Computed values

PBEsol predicts that the band of the symmetric Ru-C stretch of CH bonded to two C and Ru (one mode per cell) at the reacting site before the step O-Ru(C5H5)* + H2O + H2O → O-Ru(OH)* + CpH + H2O (earlier: RuCp2 binds at O-H and loses Cp as CpH) on (101)-oriented alpha-cristobalite SiO2 with 4.9 Q3 Si-OH surface sites per nm² (A_cell = 1.6 nm²) (remark: such values missed their lab check in r2SCAN+rVV10; less sure, as it couples to atoms that were held) has a harmonic normal-mode frequency of 439 1/cm.